DFT results

Within r2SCAN+rVV10, a C atom (in C3H7AlO; bonded to 3 H and C; 1.6 Å above the adsorbate-free surface's top heavy atom) of the adsorbed product of the step O-H* + O-AlMe(OiPr)* → (O)2Al(OiPr)* + CH4 (earlier: AlMe2(OiPr) monomer binds at O-H and loses Me as CH4) on amorphous Ta2O5 with 4.7 OH per nm² (coverage 0.79 per nm²) (remark: one small patch, and a learned potential made the glass; the surface is metastable, as it has a lower form; the product may have lower forms) is found to have a C–H bond length of 1.09 Å and a length of the C–C bond of 1.52 Å.
A C atom (bonded to H, N and C; one of 2 alike) of intact adsorbed pyridine on monoclinic HfO2(001) after fluorination, with 7.6 F atoms/nm² in bridge sites (coverage 0.95 per nm²) was studied in r2SCAN+rVV10 (remark: one of several forms of this termination; the surface is metastable, as it has a lower form), where its C–H bond length equals 1.08 Å, its C–N bond length equals 1.34 Å, its length of the C–C bond equals 1.38 Å and its z coordinate relative to the highest non-hydrogen atom of the slab without adsorbate equals 1.5 Å.
A C atom (bonded to 2 H, C and Si) of intact adsorbed Si(nPr)Cl3 on bare W(110) surface (coverage 0.88 per nm²) was studied in r2SCAN+rVV10 (remark: at best metastable, as a reacted form is lower), where its C–H bond length equals 1.10 Å, its length of the C–C bond equals 1.53 Å, its C–Si bond length equals 1.84 Å and its z coordinate relative to the highest non-hydrogen atom of the slab without adsorbate equals 3.6 Å.
A C atom (bonded to 3 H and Al) of intact adsorbed AlMe2Cl on bare Co(0001) surface (coverage 1.19 per nm²) was studied in r2SCAN+rVV10 (remark: partly dissociated, with a bond stretched by over 18%; at best metastable, as a reacted form is lower), where its C–H bond length equals 1.09 Å, its C–Al bond length equals 1.94 Å and its z coordinate relative to the highest non-hydrogen atom of the slab without adsorbate equals 3.8 Å.
A C atom (in C2H5; bonded to 2 H and C, and to Si of the surface) of reacted GaEt3 (split into C4H10Ga (on Ge) and C2H5 (on Si)) on clean, dimerized Si0.5Ge0.5(100) with p(2x2) dimer buckling (coverage 0.82 per nm²) was studied in r2SCAN+rVV10 (remark: one random arrangement of the alloy; other products may be lower), where its C–H bond length equals 1.10 Å, its length of the C–C bond equals 1.53 Å, its d(C–Si_surf) equals 1.89 Å and its z coordinate relative to the highest non-hydrogen atom of the slab without adsorbate equals 1.4 Å.
A C atom (in C2H6ClSi; bonded to 3 H and Si; one of 2 alike) of reacted SiMe2Cl2 (split into C2H6ClSi (on Ti) and Cl (on Ti)) on TiN(100) (clean surface) (coverage 0.86 per nm²) was studied in r2SCAN+rVV10 (remark: other products may be lower), where its C–H bond length equals 1.09 Å, its C–Si bond length equals 1.88 Å and its z coordinate relative to the highest non-hydrogen atom of the slab without adsorbate equals 3.7 Å.
A C atom (bonded to H and 2 C, and to Ir of the surface) of intact adsorbed (1,5-cyclooctadiene)(ethylcyclopentadienyl)iridium on bare Ir(111) surface (coverage 0.63 per nm²) was studied in r2SCAN+rVV10 (remark: partly dissociated, with a bond stretched by over 18%), where its C–H bond length equals 1.12 Å, its shortest C-C bond distance equals 1.49 Å, its longest C-C bond distance equals 1.52 Å, its d(C–Ir_surf) equals 2.14 Å and its z coordinate relative to the highest non-hydrogen atom of the slab without adsorbate equals 2.2 Å.
Within r2SCAN+rVV10, a C atom (in C4H10O2Sb; bonded to 2 H, O and C; one of 2 alike) of the adsorbed product of the step Si-H* + Sb(OEt)3 → Si-Sb(OEt)2* + EtOH on H-terminated Si(100)-(2×1) (one H per dimer atom) (coverage 0.85 per nm²) (remark: the product may have lower forms) is found to have a C–H bond length of 1.10 Å, a C–O bond length of 1.42 Å, a length of the C–C bond of 1.51 Å and a z coordinate relative to the highest non-hydrogen atom of the slab without adsorbate of 3.2 Å.
Within r2SCAN+rVV10, a C atom (bonded to 2 H and C, and to Ga of the surface) of intact adsorbed C2H4 on GaN(10-10) (clean surface) (coverage 1.01 per nm²) is found to have a C–H bond length of 1.09 Å, a length of the C–C bond of 1.54 Å, a d(C–Ga_surf) of 1.98 Å and a z coordinate relative to the highest non-hydrogen atom of the slab without adsorbate of 2.0 Å.
Within r2SCAN+rVV10, a C atom (in C7H19N2Sn; bonded to H, 2 C and Sn) of the adsorbed product of the step O-H* + Sn(iPr)(NMe2)3 → O-Sn(iPr)(NMe2)2* + HNMe2 on hydroxylated w-ZnO(0001) with a bridging OH coverage of 5.6 nm⁻² (coverage 0.92 per nm²) (remark: the slab has an unscreened polarization field; the product may have lower forms) is found to have a C–H bond length of 1.10 Å, a shortest C-C bond distance of 1.52 Å, a longest C-C bond distance of 1.53 Å, a C–Sn bond length of 2.19 Å and a z coordinate relative to the highest non-hydrogen atom of the slab without adsorbate of 3.6 Å.
Within r2SCAN+rVV10, a C atom (in C4H9S; bonded to 2 H and 2 C; 2.5 Å above the adsorbate-free surface's top heavy atom) of reacted BuSH (split into C4H9S (on Zr) and H (on O)) on bare monoclinic ZrO2(-111) (coverage 0.75 per nm²) (remark: other products may be lower) is found to have a C–H bond length of 1.10 Å and a length of the C–C bond of 1.52 Å.
Within r2SCAN+rVV10, a C atom (bonded to 3 H and C; one of 2 alike) of intact adsorbed iPrOH on hydroxylated hexagonal La2O3(0001), with 10.0 OH per nm² (coverage 0.83 per nm²) (remark: one of several forms of this termination; the surface is metastable, as it has a lower form) is found to have a C–H bond length of 1.09 Å, a length of the C–C bond of 1.52 Å and a z coordinate relative to the highest non-hydrogen atom of the slab without adsorbate of 1.8 Å.
Within r2SCAN+rVV10, a C atom (in C4H13N2Si; bonded to 3 H and C; one of 2 alike) of the adsorbed product of the step N-SiH2(NEt2)* + NH2 → N-SiH(NH2)(NEt2)* + H (earlier: SiH2(NEt2)2 binds at N-H and loses NEt2 as HNEt2) on NH2- and NH-covered beta-phase Si3N4(0001) (6.0 and 6.0 per nm², respectively) (coverage 0.67 per nm²) (remark: the product may have lower forms) is found to have a C–H bond length of 1.09 Å, a length of the C–C bond of 1.53 Å and a z coordinate relative to the highest non-hydrogen atom of the slab without adsorbate of 3.7 Å.
Within r2SCAN+rVV10, a C atom (in C2H5Zn; bonded to 3 H and C) of reacted ZnEt2 (split into C2H5Zn (on C and Si) and C2H5 (on Si)) on bare 4H-polytype SiC(11-20) (coverage 0.93 per nm²) (remark: other products may be lower) is found to have a C–H bond length of 1.09 Å, a length of the C–C bond of 1.53 Å and a z coordinate relative to the highest non-hydrogen atom of the slab without adsorbate of 2.7 Å.
A C atom (in CH3; bonded to 3 H, and to 3 Rh of the surface) of the adsorbed product of the step NMe2* → NMe* + CH3* (earlier: NMe2 is adsorbed alone) on bare Rh(111) surface (coverage 1.01 per nm²) was studied in r2SCAN+rVV10 (remark: the product may have lower forms), where its C–H bond length equals 1.11 Å, its minimum adsorbate–substrate bond length d(C–Rh) equals 2.24 Å, its largest C(adsorbate)–Rh(surface) bond distance equals 2.28 Å and its z coordinate relative to the highest non-hydrogen atom of the slab without adsorbate equals 1.7 Å.
A C atom (bonded to H and 2 C; one of 5 alike) of intact adsorbed SiPh(OMe)3 on OH-terminated amorphous Al2O3 (7.2 OH nm⁻²) (coverage 0.45 per nm²) was studied in r2SCAN+rVV10 (remark: one small patch, and a learned potential made the glass; the surface is metastable, as it has a lower form), where its C–H bond length equals 1.08 Å, its length of the C–C bond equals 1.39 Å and its z coordinate relative to the highest non-hydrogen atom of the slab without adsorbate equals 2.7 Å.
Within r2SCAN+rVV10, a C atom (bonded to 2 H, C and Ga, and to Ta of the surface) of intact adsorbed GaEt3 on structurally distorted (100)-oriented cubic TaN with a bare surface (coverage 0.65 per nm²) (remark: the thin slab distorts; the surface is metastable, as it has a lower form) is found to have a C–H bond length of 1.10 Å, a length of the C–C bond of 1.53 Å, a C–Ga bond length of 2.08 Å, a d(C–Ta_surf) of 2.70 Å and a z coordinate relative to the highest non-hydrogen atom of the slab without adsorbate of 2.0 Å.
A C atom (in C8H19HfN2O2; bonded to 2 H, N and C; one of 2 alike) of the adsorbed product of the step O-Hf(NEtMe)3* + AcOH → O-Hf(NEtMe)2(OAc)* + HNEtMe (earlier: Hf(NEtMe)4 binds at O-H and loses NEtMe as HNEtMe) on low-cristobalite SiO2 (101) facet terminated by single silanols at 4.9/nm² (coverage 0.61 per nm²) was studied in r2SCAN+rVV10 (remark: the product may have lower forms), where its C–H bond length equals 1.10 Å, its C–N bond length equals 1.46 Å, its length of the C–C bond equals 1.53 Å and its z coordinate relative to the highest non-hydrogen atom of the slab without adsorbate equals 2.1 Å.
A C atom (bonded to 3 H and C) of intact adsorbed EtOH on fluorinated anatase TiO2(101), with 5.2 terminal F and 5.2 bridging F per nm² (coverage 0.86 per nm²) was studied in r2SCAN+rVV10, where its C–H bond length equals 1.09 Å, its length of the C–C bond equals 1.51 Å and its z coordinate relative to the highest non-hydrogen atom of the slab without adsorbate equals 2.1 Å.
Within r2SCAN+rVV10, a C atom (in C14H17Ru; bonded to H and 2 C, and to 2 Ta of the surface) of reacted Ru(EtCp)2 (split into C14H17Ru (on Ta) and H (on Ta)) on bare Ta(110) surface (coverage 0.81 per nm²) (remark: other products may be lower) is found to have a C–H bond length of 1.10 Å, a shortest C-C bond distance of 1.44 Å, a longest C-C bond distance of 1.49 Å, a minimum adsorbate–substrate bond length d(C–Ta) of 2.39 Å, a largest C(adsorbate)–Ta(surface) bond distance of 2.46 Å and a z coordinate relative to the highest non-hydrogen atom of the slab without adsorbate of 2.0 Å.
A C atom (in C2H5; bonded to 2 H and C, and to Pt of the surface; one of 2 alike) of reacted GaEt3 (split into C2H5Ga (on Pt) and 2 × C2H5 (on Pt)) on bare Pt(111) surface (coverage 0.94 per nm²) was studied in r2SCAN+rVV10 (remark: other products may be lower), where its C–H bond length equals 1.09 Å, its length of the C–C bond equals 1.51 Å, its d(C–Pt_surf) equals 2.07 Å and its z coordinate relative to the highest non-hydrogen atom of the slab without adsorbate equals 2.3 Å.
Within r2SCAN+rVV10, a C atom (bonded to 3 H and Si; one of 2 alike) of intact adsorbed SiMe2(NMe2)2 on GaAs(110) (clean surface) (coverage 0.74 per nm²) is found to have a C–H bond length of 1.09 Å, a C–Si bond length of 1.86 Å and a z coordinate relative to the highest non-hydrogen atom of the slab without adsorbate of 3.4 Å.
A C atom (in C2H6In; bonded to 3 H and In; C-In 2.17 Å) of the adsorbed product of the step O-H* + InMe3 → O-InMe2* + CH4 on hydroxylated bixbyite In2O3(111), with 3.4 bridging OH per nm² (coverage 0.56 per nm²) was studied in r2SCAN+rVV10 (remark: the product may have lower forms), where its C–H bond length equals 1.09 Å and its z coordinate relative to the highest non-hydrogen atom of the slab without adsorbate equals 2.4 Å.
A C atom (in C2H5Al; bonded to 3 H and C) of reacted AlEt3 (split into C2H5Al (on Pd) and 2 × C2H5 (on Pd)) on bare Pd(111) surface (coverage 0.95 per nm²) was studied in r2SCAN+rVV10 (remark: other products may be lower), where its C–H bond length equals 1.09 Å, its length of the C–C bond equals 1.54 Å and its z coordinate relative to the highest non-hydrogen atom of the slab without adsorbate equals 4.0 Å.
Within r2SCAN+rVV10, a C atom (bonded to H, 2 C and Ru; one of 5 alike) of adsorbed RuCp2 (with a ligand detached from its metal) on AlN(10-10) (clean surface) (coverage 1.08 per nm²) (remark: partly dissociated, with a bond stretched by over 18%) is found to have a C–H bond length of 1.08 Å, a length of the C–C bond of 1.43 Å, a C–Ru bond length of 2.14 Å and a z coordinate relative to the highest non-hydrogen atom of the slab without adsorbate of 3.8 Å.
Within r2SCAN+rVV10, a C atom (bonded to H and 2 C, and to Mo of the surface; one of 2 alike) of intact adsorbed CpH on bare Mo(110) surface (coverage 0.89 per nm²) is found to have a C–H bond length of 1.09 Å, a shortest C-C bond distance of 1.43 Å, a longest C-C bond distance of 1.46 Å, a d(C–Mo_surf) of 2.24 Å and a z coordinate relative to the highest non-hydrogen atom of the slab without adsorbate of 2.3 Å.
A C atom (in C2H6N; bonded to 3 H and N; one of 2 alike) of the adsorbed product of the step SiMe3(NMe2) → SiMe3* + NMe2* on bare Cu(110) surface (coverage 0.93 per nm²) was studied in r2SCAN+rVV10 (remark: the product may have lower forms), where its C–H bond length equals 1.10 Å, its C–N bond length equals 1.46 Å and its z coordinate relative to the highest non-hydrogen atom of the slab without adsorbate equals 2.5 Å.